Simulation summary

With GGA-PBEsol, we obtain for an As dopant on a Si site (next to 1 Pd, 5 Pt and 2 Si) in Pt3PdGeSi3 (#6) (1 in 12) an electronic DOS in a window of about ±0.4 eV centered on the Fermi energy of 0.274 states/eV per atom.
Calculations on TeS3 (#229) with optB88-vdW (remark: doubtful) yield an electronic DOS in a window of about ±0.4 eV centered on the Fermi energy of 0.526 states/eV per atom and a ΔE_mix vs. Pm-3m Te and Pm-3m S of -24.85 meV/atom.
Calculations on a Cl dopant on a S site (next to 1 Mo and 2 Ta) in TaMo2ReS8 (#25) (1 in 16) with r2SCAN+D3(BJ) yield an electronic DOS in a window of about ±0.4 eV centered on the Fermi energy of 0.312 states/eV per atom.
Calculations on Hf2CN (#166) with GGA-PBEsol yield an electronic DOS in a window of about ±0.4 eV centered on the Fermi energy of 0.235 states/eV per atom.
Calculations on Au with WC yield an electronic DOS in a window of about ±0.4 eV centered on the Fermi energy of 0.323 states/eV per atom.
Calculations on a P dopant on a N site (next to 6 Ti) in Ti3Nb2N5 (#139) (20% P) with GGA-PBEsol yield an electronic DOS in a window of about ±0.4 eV centered on the Fermi energy of 0.445 states/eV per atom.
Calculations on a neutral Al-on-Ti antisite (site 3 of 3) in Ti5Al2C3 (R-3m) (40-atom cell) with r²SCAN yield an electronic DOS in a window of about ±0.4 eV centered on the Fermi energy of 0.307 states/eV per atom.
Calculations on MoCoSi (#216) with AM05 (remark: doubtful) yield an electronic DOS in a window of about ±0.4 eV centered on the Fermi energy of 1.083 states/eV per atom and a spin polarisation in the vicinity of the Fermi level of 24.43 %.
With r2SCAN+rVV10, we obtain for La3Sn4 (#11) an electronic DOS in a window of about ±0.4 eV centered on the Fermi energy of 0.442 states/eV per atom.
Calculations on a neutral As vacancy (next to 4 Ga) in Ga4AlAs2Sb3 (R3m) (30-atom cell) with GGA-PBE (remark: doubtful) yield an electronic DOS in a window of about ±0.4 eV centered on the Fermi energy of 0.167 states/eV per atom.
With GGA-PBEsol, we obtain for a Bi dopant on a P site (next to 6 Mn and 3 Ni) in Mn3Ni3AsP2 (#174) (25% Bi) an electronic DOS in a window of about ±0.4 eV centered on the Fermi energy of 0.722 states/eV per atom, a spin polarisation in the vicinity of the Fermi level of -42.79 %, a net μ_spin per cell of 14.42 μB and a max. atomic spin moment ms of 2.483 μB.
Calculations on a neutral P self-interstitial in InBP2 (#160) (28-atom cell) with r²SCAN yield an electronic DOS in a window of about ±0.4 eV centered on the Fermi energy of 0.117 states/eV per atom.
With GGA-PBEsol, we obtain for VMoC (#8) (under +1% of biaxial strain in the (11-20) plane) an electronic DOS in a window of about ±0.4 eV centered on the Fermi energy of 0.512 states/eV per atom.
Calculations on a neutral Ti antisite on the Mn site in Ti2MnCo (#225) (32-atom cell) with RPBE yield an electronic DOS in a window of about ±0.4 eV centered on the Fermi energy of 0.685 states/eV per atom.
Calculations on a Cd dopant on a Ca site in Ca2Cu6P5 (#69) (1 in 4) with r²SCAN yield an electronic DOS in a window of about ±0.4 eV centered on the Fermi energy of 0.233 states/eV per atom.
Calculations on the neutral C interstitial in WMo3N4 (#164) (32-atom cell) with LAK yield an electronic DOS in a window of about ±0.4 eV centered on the Fermi energy of 0.362 states/eV per atom.